1. SiAsS (P-1): HSE06 calculated bandgap energy 1.94 eV
2. lithium titanyl arsenate (Pnma): r2SCAN+rVV10 calculated bandgap energy 3.82 eV
3. Bi₂Sc₃Te (I4/mmm): r2SCAN calculated bandgap energy 0.00 eV
4. GeLuPt₂ (Cmcm): r2SCAN calculated bandgap energy 0.00 eV